We ran r²SCAN on La5Ni2Cu5 [C2/m] and found that its theoretical density is 7.00 g/cm^3, its formation energy ΔE_cp relative to the most competing phases is 46 meV atom⁻¹, its E_coh per atom is 4.20 eV atom⁻¹ and its electronic density of states at the Fermi level N(E_F) is 0.76 per eV per atom.
When Sr₄ZnSi₃ (strontium zinc silicide) [Pmm2] is calculated with r²SCAN, the formation enthalpy is -0.45 eV atom⁻¹.